DFT results

WC gives BaPbTi2O6 (I4mm) a computed Eg of 1.97 eV.
DFT (PBE) predicts that TaVN (P4/nmm) has a computed Eg of 0.00 eV.